First-principles data

* WIr2 (Immm): r²SCAN density 21.45 g/cm³, cohesive energy 7.63 eV/atom, states at Fermi level 0.692 per eV per atom
* HgMg$_{2}$Ca (#63): r²SCAN density 4.71 g/cm³, energy above competing phases 4 meV/atom, cohesive energy 1.82 eV/atom, states at Fermi level 0.54 per eV per atom
* ScHfReC3 (P-6m2): r²SCAN density 10.85 g/cm³, energy above competing phases 122 meV/atom, cohesive energy 7.33 eV/atom, states at Fermi level 0.07 per eV per atom
* thallium(I) metavanadate (#8): r2SCAN+rVV10 density 7.01 g/cm³, energy above competing phases 74 meV/atom, cohesive energy 5.21 eV/atom; vs experimental value: TlVO3 (Pbcm): density 6.09 g/cm³ (290 K)